DFT results

aqueous [Ti(NH3)(H2O)5]³⁺ ion, octahedral, S = 1/2
functional: ωB97M-V/SMD//B3LYP-D4 with no outer waters
Wiberg bond order from Ti to ammonia: 0.43
lowest Wiberg bond order from Ti to water: 0.38
highest Wiberg bond order from Ti to water: 0.43

amorphous SiOCN with 11% H (modelled as Si40O40N18C10H14), one CO molecule, at one cell's lowest site, centred 3.05 Å from the nearest atom of the undisturbed glass, closest contact C to H 2.34 Å, at rest
functional: r²SCAN+rVV10
remark: the glass is a bond-switching model; for the intact gas, which may also react with the glass
harmonic wavenumber of the guest with the glass held still (highest mode): 2200 cm-1
harmonic wavenumber of the guest with the glass held still (2nd highest mode): 120 cm-1
harmonic wavenumber of the guest with the glass held still (3rd highest mode): 100 cm-1
harmonic wavenumber of the guest with the glass held still (4th highest mode): 80 cm-1
harmonic wavenumber of the guest with the glass held still (5th highest mode): 60 cm-1

Li2AuGa (F-43m), r2SCAN structure
functional: LAK
mean Fermi velocity: 11.6 ×10⁵ m/s

[Sb(OH)4(H2O)2]⁺ in aqueous solution, S = 0 state in an octahedral environment
functional: B3LYP-D4/C-PCM with 12 explicit outer waters
mean bond length from Sb to hydroxide: 1.977 Å
mean bond length from Sb to water: 2.133 Å
mean number of hydrogen bonds donated to the outer waters: 7.7
mean number of hydrogen bonds accepted from the outer waters: 3.7

amorphous In-Ga-Zn oxide (In:Ga:Zn = 1:2:1), O atom (neighbours Ga at 1.85 Å (which has 4 O), Ga at 1.99 Å (5 O), In at 2.24 Å (6 O), In at 2.47 Å (6 O); 2.54 Å from the defect) at an O vacancy (charge +2; the missing O was bonded to 1 In and 2 Ga; nearest metals Ga at 2.1 Å, In at 2.4 Å, Ga at 2.5 Å, Ga at 3.2 Å and Ga at 3.4 Å), 1 eV broadening, energy scale calibrated to ZnO's measured peak
functional: r²SCAN with a full core hole
remark: such values missed their lab check; a learned potential made the glass
onset of the O K-edge absorption (where the cross-section reaches 0.25 Mb): 532.30 eV
centroid of the O K-edge absorption (over 528 to 548 eV): 538.52 eV
peak energy of the O K-edge absorption (1st of 2 peaks): 533.7 eV
peak energy of the O K-edge absorption (2nd of 2 peaks): 539.1 eV

β-Ga2O3, magnesium atom occupying a gallium lattice site (MgGa), charge +1, spin 1, on the Ga site with 6 O at a mean 2.00 Å, about C1 symmetry, nucleus: Ga with 4 O at 1.81 to 1.90 Å, 3.34 Å from the atom with the most spin
functional: PBEsol on HSE06 geometries
net spin on the atom (in its Voronoi cell): -0.003 electrons

clean (0001) facet of Ru, (cyclopentadienyl)tris(dimethylamido)hafnium adsorbed on a full inhibitor layer of butylphosphonic acid (bound by BuPO3H2 → PC4H10O3* + ½ H2; 5.7 per nm²), less one molecule per cell,, surface cell area 1.57 nm², p = 10 Pa
functional: transition-state theory on rev-vdW-DF2//r²SCAN+rVV10
remark: not checked against measurements; the reference layer relaxed to a lower form; with estimated vibrations
log10 of the equilibrium fractional coverage by the intact molecule, ignoring reactions (250 °C): -10.7

the gas-phase dissociation GaH2(SMe) → GaH2 + SMe
functional: CCSD(T)//ωB97X-D3(BJ)
remark: not checked against measurements
bond dissociation energy at 0 K: 3.58 eV

GaP (P63mc), I_1 stacking fault on (0001)
functional: HSE06 on r²SCAN geometries
step in an electron's potential energy across the fault (going towards the cation face): -0.001 eV

underdense amorphous InGaZnO4 of density 5.53 g/cm³, Ga atom (bonded to 4 O; 3.59 Å from the defect) at interstitial H (charge -1; as H on metal; nearest metals Zn at 1.7 Å, In at 1.9 Å, Zn at 2.9 Å, In at 2.9 Å and In at 3.4 Å)
functional: LAK on r²SCAN geometries
remark: such values missed their lab check; a learned potential made the glass; usually not the lowest form at this charge; the sign means little, as η is near 1
quadrupole coupling C_Q of ⁷¹Ga: 13.4 MHz

F_O defect in a-In-Ga-Zn-O with a cation ratio of In:Ga:Zn = 1:1:4, where the host O had bonds of 1.84, 1.99, 2.18 and 2.25 Å to Ga, Zn, In and Zn, respectively
functional: DD-PBE0
remark: a learned potential made the glass; not checked against measurements; one site in one model
transition level below conduction band (+1/-1): 0.00 eV

Si52N56H16 supercell representing Si-rich amorphous SiN:H with 13 at% H, reaction Si-N + H2O → Si-OH + H-N of one molecule with one Si-N bond, attack at the Si of one SiN4 unit, 1.71 Å bond taken as typical, leaving N shared by 3 Si at 105° and 117° to this bond
functional: rev-vdW-DF2 on r²SCAN+rVV10 geometries
remark: barely checked against measurements; the glass is a bond-switching model; probably about 0.2 eV too low, to judge by coupled cluster on molecules; the attacked bond doesn't fully break
transition-state energy (relative to the free gas and the empty glass): 1.43 eV
activation barrier (from the molecule's lowest state beside the bond): 1.87 eV